Computed values

Crystal  Space group  System  Method  Result  observed
CsHf12B27  P6/mmm  -  r2SCAN meta-GGA  density ρ 9.94 g/cm^3; E_compound − E_competing phases 63 meV per atom; cohesive energy of the solid 7.00 eV per atom; total density of states (TDOS) at EF 0.12 per eV per atom  -
Hf3H2Te2  I41/acd  -  r2SCAN meta-GGA  density ρ 10.10 g/cm^3; cohesive energy of the solid 4.67 eV per atom; total density of states (TDOS) at EF 0.363 per eV per atom  -
Hf6NTe2  P21212  NSP calculation  r2SCAN meta-GGA  density ρ 11.07 g/cm^3; cohesive energy of the solid 6.11 eV per atom; total density of states (TDOS) at EF 0.399 per eV per atom  -
Hf2Sn4Ta2O13  P1  -  r2SCAN meta-GGA  density ρ 7.56 g/cm^3; cohesive energy of the solid 6.36 eV per atom  -
Li12Mo5O20(AsO4)  P1  -  r2SCAN meta-GGA  density ρ 3.04 g/cm^3; E_compound − E_competing phases 40 meV per atom; cohesive energy of the solid 5.01 eV per atom  -
SrMg2AlN3  Pnnm  -  r2SCAN meta-GGA  density ρ 3.69 g/cm^3; E_compound − E_competing phases 67 meV per atom; cohesive energy of the solid 4.38 eV per atom  -
beta-InSe  P63/mmc  -  r2SCAN+rVV10  density ρ 5.44 g/cm^3; E_compound − E_competing phases -41 meV per atom; cohesive energy of the solid 3.33 eV per atom  density 5.55 g/cm³ (hexagonal)
NiCu4Zn  Cmmm  -  r2SCAN meta-GGA  density ρ 9.11 g/cm^3; E_compound − E_competing phases 21 meV per atom; cohesive energy of the solid 3.68 eV per atom; total density of states (TDOS) at EF 0.32 per eV per atom  -
Zr2Si3Sb  Cmcm  -  r2SCAN meta-GGA  density ρ 5.81 g/cm^3; E_compound − E_competing phases 4 meV per atom; cohesive energy of the solid 5.30 eV per atom; total density of states (TDOS) at EF 0.23 per eV per atom  -
LiCaPr5C2Br10  Cm  -  r2SCAN meta-GGA  density ρ 4.68 g/cm^3; E_compound − E_competing phases 79 meV per atom  -
Co7Ni  P-6m2  -  r2SCAN meta-GGA  density ρ 9.21 g/cm^3; E_compound − E_competing phases 19 meV per atom; cohesive energy of the solid 4.71 eV per atom; total density of states (TDOS) at EF 0.74 per eV per atom  -
Cd4Te2SeS  Pc  -  r2SCAN+rVV10  density ρ 5.57 g/cm^3; E_compound − E_competing phases 12 meV per atom; cohesive energy of the solid 2.64 eV per atom  -